Calculated properties

When Be incorporated on the In sublattice (Be<sub>In</sub>) in ZnInGaO<sub>4</sub> in R3m is calculated with r2SCAN, the nearest-neighbour distance d<sub>NN</sub> of Be (neighbour: O), charge +3 is 1.61 Å, the off-center displacement of Be (charge state +3) is 0.80 Å, the nearest-neighbour distance d<sub>NN</sub> of Be (neighbour: O), charge +2 is 1.63 Å, the off-center displacement of Be (charge state +2) is 0.71 Å, the nearest-neighbour distance d<sub>NN</sub> of Be (neighbour: O), charge +1 is 1.66 Å and the off-center displacement of Be (charge state +1) is 0.63 Å.